Au6Ag2Ge (Cmmm, no. 65), (010) surface, 21.1 Å slab
functional: HISS
electron work function: 4.88 eV

TaSn2 (P6222, no. 180), (0001) surface, 4.9 Å slab
functional: DFT (PBEsol)
DOS near EF (about ±0.2 eV): 0.853 states/eV per atom

AgCuAl2S4 (I-42m, no. 121), (100) surface, 5.3 Å slab
functional: r2SCAN meta-GGA
ionization energy: 6.02 eV

MgRh5Zn4 (P4/mmm, no. 123), (110) surface, 6.4 Å slab
functional: DFT (PBEsol)
surface energy γ: 1.95 J/m²

Ga6AlSb7 (Cm, no. 8), neutral antisite antimony on the gallium sublattice (Sb_Ga) (site 4 of 6), 42-atom host supercell
functional: HSE06 hybrid DFT
calculated largest energy gap near the Fermi level: 0.401 eV
calculated E_gap (HOMO-LUMO): 0.000 eV
maximum local spin moment: 0.000 Bohr magnetons

SrPdZnGe2 (I-4m2, no. 119), (100) surface, 4.3 Å slab
functional: HSE06 hybrid DFT
DOS near EF (about ±0.2 eV): 0.403 states/eV per atom

CaIr2B2, (010) film, about 9 Å thick
functional: DFT (PBEsol)
DOS near EF (about ±0.2 eV): 0.404 states/eV per atom

FePt4Pd (P4/mmm, no. 123), (110) surface, 5.8 Å slab
functional: HISS
magnetic moment per atom: 0.93 μB/atom

Hf6Zn4InPb (I4/mmm, no. 139)
functional: DFT (PBEsol)
average volume per atom: 18.8 Å3/atom

Hf2TiS4Se2, neutral Se-on-S antisite (next to 2 Hf and 1 Ti) in a sheet, 27-atom cell, from the pure elements
functional: optPBE-vdW
remark: doubtful: it includes the strain energy of another functional's geometry
defect formation enthalpy ΔHf: 0.59 eV

MnIrCoSi (Imm2, no. 44)
functional: DFT (PBEsol)
longitudinal sound velocity vl (polycrystalline): 5.691 km/s
vt (polycrystal): 2.754 km/s
Debye temperature derived from elastic moduli: 400.9 K

Y6C2PS3 (C2/m, no. 12), nitrogen substitutional on carbon (N_C), on 1 of 6 sublattice sites
functional: r2SCAN meta-GGA
DOS near EF (about ±0.4 eV): 0.200 states/eV per atom